First-principles data

1. MoPt2Ag (P4/mmm): HISS+SOC calculated E_g 0.00 eV
2. Heusler TiNi2Ga (Fm-3m), (110) surface, 8.2 Å film: HLE17 calculated E_g 0.00 eV